Computed values

## amorphous Ga-Zn oxide (Ga:Zn = 1:5), Zn atom (with a share of the trapped electrons; neighbours O at 1.98, 2.04 and 2.09 Å; nearest metal Zn at 2.44 Å; 2.46 Å from the defect) at interstitial H (charge -1; as a hydroxyl; nearest metals Zn at 2.4 Å, Zn at 2.5 Å, Zn at 2.5 Å, Zn at 2.8 Å and Zn at 3.1 Å)
HSE06 on r2SCAN geometries results
remark: such values missed their lab check; a learned potential made the glass; it may ionize in a larger cell; metals trap two of the electrons, and in HSE06 such forms are almost never as stable as charge +1
⁶⁷Zn NMR quadrupolar coupling parameter C_Q: -15.0 MHz
EFG asymmetry parameter η: 0.34